[DFT (r2SCAN)] Ir2OsO6 (Pbcn): shear strain corresponding to the ideal shear strength = 22 %, ideal strength τ_max for (001)[100] shear = 26.9 GPa